When Hf3ZrBN3 (space group #221) is calculated with r2SCAN, the E_f is -1.68 eV atom⁻¹. When TaCrPt14 (space group #123) is calculated with r2SCAN, the E_f is -0.31 eV atom⁻¹. We ran r²SCAN+rVV10 on Ba3NbP4 (space group #62) and found that its E_f is -1.16 eV atom⁻¹. When FeNi (space group #59) is calculated with r2SCAN, the E_f is -0.04 eV atom⁻¹. When C12H15N3O4 (space group #1) is calculated with r²SCAN+rVV10, the E_f is -0.25 eV atom⁻¹. When La3TcO6(BO3) (space group #173) is calculated with r2SCAN, the E_f is -3.05 eV atom⁻¹. When Y3Ga4Ge2 (space group C2/m) is calculated with r2SCAN, the E_f is -0.75 eV atom⁻¹. We ran r2SCAN on Sr3In2Al2 (space group #12) and found that its E_f is -0.43 eV atom⁻¹.